* La₂YNi₃Sn₃ intermetallic in C2/m, #12: r²SCAN calculated energy band gap 0.00 eV
* bismuth zinc oxide (Bi₂ZnO₆) in P4₂/mnm, #136: r²SCAN calculated energy band gap 0.00 eV [experiment: band gap 1.8 eV (approximate, n-type conducting)]
* cinnabar HgTe: HSE calculated energy band gap 1.25 eV [experiment: HgTe (F-43m): band gap 0.0 eV (300 K)]
* aluminum iridium sulfide (AlIrS₃) in Pna2₁, #33: HSE calculated energy band gap 2.35 eV